formula  symmetry  theory  softest optical mode frequency at q = 0 (negative if unstable) [cm⁻¹]
C2 In1 Sc4 Sn1  P-6m2  DFT (PBEsol)  57.79